Calculations on NiSi(111) (Ni/Si termination) with a cyclopentadienyl adlayer (surface cell area 1.16 nm²) with r2SCAN+rVV10//rev-vdW-DF2 (remark: not checked against measurements; the surface itself rearranges) yield an average formation energy per adsorbed species at 3.5 per square nanometre, relative to CH4 and H2 in the gas phase of 5.44 eV and an average formation energy per adsorbed species at 4.3 per square nanometre, relative to CH4 and H2 in the gas phase of 5.87 eV. With PBEsol on rescaled r2SCAN geometries, we obtain for a free-standing 1.81 nm thick (111) film of RuAl in Pm-3m (21 atomic layers, both faces Al-terminated, 300 K, current along [10-1]) (remark: not checked against measurements) a ballistic conductance normalised to width of 18.9 G₀/nm, an area-specific ballistic conductance G_bal/A of 0.813 ×10¹⁵ S/m², a ballistic conductance per area normalized to the bulk value of 0.593 and a conductivity normalised by its bulk value at the same constant τ of 0.329. Calculations on a C atom (bonded to 3 H and Si; one of 3 alike) of intact adsorbed SiHMe3 on hydroxyl-covered monoclinic HfO2(-111) with OH densities of 2.3 nm⁻² (terminal) and 2.3 nm⁻² (bridging) (areal coverage of 0.76 per square nanometer) with HSE06 ΔSCF on r2SCAN+rVV10 geometries (remark: its lab check passed, but had no case like this) yield a C 1s core-electron binding energy (CEBE) from the adsorbate-free substrate's vacuum level on a scale anchored to one measured line of 289.62 eV. Calculations on a Zn atom (bonded to 4 O; 3.64 Å from the defect) at interstitial H (charge -1; as H on metal; nearest metals Zn at 1.6 Å, Zn at 1.7 Å, Zn at 3.2 Å, Zn at 3.2 Å and Zn at 3.2 Å) in amorphous Ga-Zn oxide (Ga:Zn = 1:5) with DFT-r2SCAN (remark: not checked against measurements; a learned potential made the glass; usually not the lowest form at this charge; without the cell's charged background, about 0.2 eV higher per unit of positive charge; with the core hole its sign may differ) yield a Zn 1s binding energy shift in the initial-state approximation, relative to the Zn mean in the pristine film of -0.23 eV and an initial-state contribution to the Zn 1s binding energy shift, referenced to the same atom with no defect present of -0.36 eV.